1. Ir(111)-(2×2) with 0.25 ML of O in fcc sites, surface Ir atom (bonded to O and 9 Ir, and to S of the adsorbate; 1.1 Å below the adsorbate-free surface's top heavy atom; one of 3 alike) beside reacted COS (split into CO (on Ir) and S (on Ir)), surface coverage 0.98 nm⁻²: r²SCAN on r²SCAN+rVV10 geometries (remark: other products may be lower) Q_Bader of Ir (ground state) 0.28 e, net Bader charge of the core-ionized iridium atom, core-hole charge included 0.12 e, peak-to-peak variation of the initial-state iridium 4f7/2 shift among like atoms 0.08 eV